Mn at the coincidence interface of Mo(110) with N-terminated TiN(111), substituting on the most compressed Mo site, one solute atom per 0.98 nm², matched at 14:13 surface cells, rotated by 0.8°, TiN strained by 0.2% and -2.7% | r²SCAN (remark: not checked against measurements; an idealized interface, with no sites tried inside the TiN) | energy of the segregated solute minus that of the solute on a substitutional site in bulk Mo: -0.04 eV
Mn at the Σ11 (332) symmetric tilt grain boundary about [1-10] in bcc Mo, substituting for Mo 0.7 Å from the boundary plane, one solute atom per 0.93 nm² | r²SCAN (remark: this method missed its lab check) | energy of the segregated solute minus that of the solute on a substitutional site in bulk Mo: -0.51 eV
Pd at the Mo(110)/α-quartz SiO₂(0001) coincidence interface with O-terminated SiO₂, one solute atom per 1.19 nm², matched at 17:6 surface cells, rotated by 4.7°, SiO2 strained by -0.9% and -4.3% | GGA-PBEsol (remark: not checked against measurements; an idealized interface, with no sites tried inside the SiO2; the partner has distorted) | energy change on moving the solute from a substitutional site in bulk Mo to the most stable segregation site: -1.67 eV
Mn at the coincidence interface of Mo(110) with N-terminated WC-type TaN(0001), one solute atom per 1.05 nm², matched at 15:14 surface cells, rotated by 0.4°, TaN strained by 1.4% and -0.7% | RPBE (remark: not checked against measurements; an idealized interface, with no sites tried inside the TaN) | energy change on moving the solute from a substitutional site in bulk Mo to the most stable segregation site: -0.19 eV
Sn at the coincidence interface of Mo(110) with Ti(0001), one solute atom per 1.05 nm², matched at 15:14 surface cells, rotated by 0.4°, Ti strained by 1.4% and -0.6% | GGA-PBEsol (remark: not checked against measurements; an idealized interface, with no sites tried inside the Ti; the partner has distorted; a lower, rearranged form isn't counted) | energy change on moving the solute from a substitutional site in bulk Mo to the most stable segregation site: -0.64 eV
Mo(110)/BCC Ta(110) coincidence interface doped with Ga, substituting on the most compressed Mo site, one solute atom per 0.63 nm², matched at 9:8 surface cells, rotated by 19.5°, Ta strained by 1.1% and 1.1% | r²SCAN (remark: not checked against measurements; an idealized interface, with no sites tried inside the Ta; an atom of the conductor has entered the other material) | energy of the segregated solute minus that of the solute on a substitutional site in bulk Mo: 0.10 eV